Simulation summary

Crystal	Space group	Case	Method	Remark	Result	expt.
Zr8O2N	P-3m1	-	r2SCAN+rVV10	-	mean atomic volume 18 Å3/atom	-
GaNb3O9	Pmc21	-	DD-r2SCANH with spin-orbit coupling	-	E_g^dir − E_g (DD-r2SCANH) 0.02 eV	-
Ni2Ge	P63/mmc	-	r2SCAN	-	density 9.14 g/cm³; ΔE vs. competing phases 34 meV per atom; cohesive energy 4.61 eV atom⁻¹; density of states at the Fermi level 0.60 per eV per atom	-
CdGa2GeO6	R3	-	r2SCAN	-	formation energy from the elements -1.8 eV atom⁻¹	-
MgTi5N6	C2/m	dilute-limit S incorporation	r2SCAN	-	heat of solution of sulfur on the nitrogen sublattice 0.29 eV; solution energy of S on the N site at saturation 3.64 eV; relaxation volume of S on the N site 11.6 Å³	-
Ca2Sn3O8	R-3m	-	r2SCAN+rVV10	-	net spin moment 0.0 μ_B/atom	-
C49 HfGe2	-	-	r2SCAN	-	density 10.08 g/cm³; ΔE vs. competing phases -22 meV per atom; cohesive energy 5.21 eV atom⁻¹; density of states at the Fermi level 0.26 per eV per atom	-
TiCu3Ag	Pnma	NM calculation	r2SCAN	-	density 8.53 g/cm³; cohesive energy 3.83 eV atom⁻¹; density of states at the Fermi level 0.454 per eV per atom	-
Ag2GaAlSe4	I-4	neutral Al vacancy defect, aluminum-rich environment	r2SCAN	-	defect formation enthalpy ΔH_f 4.7 eV	-
MnPd4	Cmmm	-	r2SCAN	-	net spin moment 1.1 μ_B/atom	-
Nb36Ga17C18P	P-6m2	-	r2SCAN	-	density 7.65 g/cm³; ΔE vs. competing phases 12 meV per atom; cohesive energy 6.45 eV atom⁻¹; density of states at the Fermi level 0.39 per eV per atom	-
(211) Nd2Ni2In surface	P4/mbm	NM calculation	r2SCAN	-	E_surf 1.1 J/m^2	-
Zn15RhO16	Cm	-	r2SCANh	the magnetic order is undecided	maximum local magnetic moment 1.90 Bohr magnetons; saturation magnetization 0.09 T; energy by which FM order is favored over the best competing order 0.0 meV per magnetic atom	-
Zr2GaSb3	P-4m2	-	r2SCAN+rVV10, for its lowest face	-	surface energy γ 0.99 J/m^2; WF 4.84 eV	-
α-La2S3	-	-	DD-RSH-CAM with spin-orbit coupling	-	theoretical band gap E_g 1.9 eV	La2S3 (phase not stated): band gap = 2.8 eV
Gd2W4O15	P21/c	interstitial Br	r2SCAN	-	binding energy E_b of one inserted Br atom -1.64 eV; change in cell volume induced by one extra bromine atom 9.4 Å³; Δμ_tot of the cell upon incorporation of a single Br atom 1 Bohr magnetons	-
Ba7ZnGa32O56	C2	no spin	r2SCAN	-	mean atomic volume 15 Å3/atom	-
TiTa5	P21/m	-	r2SCAN	the magnetic order is undecided	net spin moment 0.0 μ_B/atom	-
Sc2Ta3Ge4	Pnma	-	r2SCAN	-	density 9.77 g/cm³; ΔE vs. competing phases -68 meV per atom; cohesive energy 5.96 eV atom⁻¹; density of states at the Fermi level 0.30 per eV per atom	-
(01-1) AlVO4 surface	P-1	-	the study of adsorption in HSE06+D4 (starting from r2SCAN's structures)	-	H2O adsorption energy (HSE06+D4) -1.62 eV; NH3 adsorption energy (HSE06+D4) -1.82 eV; adsorption energy of H2O relative to that of NH3 at the HSE06-D4 level 0.20 eV	-
Ag2MgSiSe4	I-42m	-	the study of doping limits (r2SCAN+rVV10, against HSE06's band edges)	-	depth of the n-type pinning level below the bottom of the conduction band 0.92 eV; lowest Fermi level attainable by p-type doping, referenced to the VBM 0.08 eV	-
Nd4Zr3TiO14	R-3m	-	r2SCAN	-	G-modulus 96 GPa; Young's modulus 244 GPa	-
ZrSI	Pmmn	-	r2SCAN+rVV10	-	formation energy from the elements -1.5 eV atom⁻¹	-
orthorhombic Rb2MoO4	Pnma	-	HSE06	-	formation energy from the elements -2.1 eV atom⁻¹	Rb2MoO4 (C2/m): formation enthalpy = -2.2116 eV/atom
MgCd11Zn4Se16	I-42m	-	r2SCAN+rVV10	-	G-modulus 17 GPa; Young's modulus 47 GPa	-
MgRh2Ge	Fm-3m	(110) surface	the study of adsorption in the RPA (on RPBE's orbitals and structures)	-	RPA energy of atop CO relative to its most stable non-atop site -0.20 eV	-
Ca8BiIn15O32	R-3m	-	r2SCANh	-	theoretical E_gap with SO coupling 2.46 eV; density 5.72 g/cm³; ΔE vs. competing phases 30 meV per atom	-
(001) LaSc7In8Se16 surface	C2/m	-	r2SCAN	may be polar	E_surf 0.3 J/m^2	-
TiCd	P4/nmm	face: (0 0 1)	PBEsol	-	area fraction of {001} facets in the Wulff shape 24.4 %	-
Sc7Sb2Te2	Imm2	(132) surface	r2SCAN+rVV10	-	E_surf 1.0 J/m^2	-
Sc4SnN3	P63/mmc	-	r2SCAN	-	density 5.02 g/cm³; ΔE vs. competing phases 4 meV per atom; cohesive energy 6.02 eV atom⁻¹; density of states at the Fermi level 0.17 per eV per atom	-
(110) Cu4Ag3 surface	I4/mmm	-	r2SCAN	-	E_vac − E_F 4.4 eV	-